First-principles data

Crystal; Symmetry; Case; Functional; Remark; Electron effective mass m* [m_0]; expt.
ordered WS₀.₇₅Se₁.₂₅; P3m1; +2% equibiaxial strain in (0001); revTPSS; -; 0.41; -
Ga₂AlAs₃; P3m1; constrained to the Ga₂AlP₃ lattice; r2SCAN; -; 0.32; -
La₂CrAlO₆; R3̄; -; rSCAN; -; 1.69; -
Li2GaAlO4; Pc; -; PBEsol; -; 0.44; -
NaAuClI; Pmm2; -; LDA+U; -; 0.22; -
MgCrO₄ (magnesium chromate(VI)); Cmcm; +2% [001] uniaxial strain; PBEsol; doubtful; 2.66; -
MgCdGe2P4; I-4; -; RPBE; -; 0.12; -
ordered In₀.₂₅Al₀.₇₅P₀.₅As₀.₅; Pmm2; +3% biaxial strain in (010), no Poisson relaxation; PBEsol; doubtful; 0.31; -
Cd₃Mg₃SSe₅; P3m1; -; PBE; -; 0.14; -
YAl₂BN₄; Pm; -; PBE; -; 0.34; -
Mn₃O₄ (manganomanganic oxide); Fdd2; -2.4% [001] uniaxial strain; PBEsol; -; 1.39; -
ordered CdSe₀.₅S₀.₂₅Te₀.₂₅; Pmm2; -3% [100] uniaxial strain; r2SCAN; -; 0.10; -
ordered Sn₀.₅Ge₀.₅S; Pmn2₁; -; rev-vdW-DF2; doubtful: the k-points may have missed a band edge, or a crossing of bands; 0.25; -
InAl₂Sb₃; P3m1; -; PBE+D4; -; 0.04; -
In3AlN4; Pm; -2% uniaxial strain along [100]; r2SCAN; -; 0.11; -
LiCl (lithium chloride); Fm3̄m; under 3 GPa pressure; LDA; -; 0.40; -
Pb₄ZnSe₅; I4/mmm; -; LDA; doubtful: the gap is so narrow that the bands may be inverted; 0.21; -
InSbSe₂Te; R3m; -; PBE+D3(BJ); doubtful: the gap is so narrow that the bands may be inverted; 0.20; -
hexagonal boron nitride; -; -1.5% equibiaxial strain in (0001); PBE+rVV10L; -; 0.60; -
willemite-II trisilicon tetranitride; -; -0.5% equibiaxial strain in (111); GFN1-xTB (tight binding); -; 0.67; Si3N4 (amorphous): electron mass 0.5 m_e (film, approximate value)
SnHf5N8; R-3m; -1% biaxial strain in the (0001) plane; PBE; -; 0.32; -
ZnPb₃O₄; P4mm; uniaxial ε_[100] = +1%, ε⊥ = 0; r²SCAN+rVV10; -; 0.47; -
BaCdF2Cl2; R-3m; -; PBEsol; -; 0.64; -
BeZnS₂; R3m; +3% equibiaxial strain in (0001); PBEsol; -; 0.42; -